When AlBP2 (R3m, no. 160) (+0.8% uniaxial strain parallel to [0001]) is calculated with DFT-PBEsol (remark: without LO-TO splitting), the highest Γ-point phonon frequency is 698 cm^-1.

When GaAuPAs (P3m1, no. 156) is calculated with SevenNet-0 (machine-learned potential) (remark: doubtful: it relaxed to a cell whose proportions differ from the given one's by over 8%; without LO-TO splitting), the highest Γ-point phonon frequency is 322 cm^-1.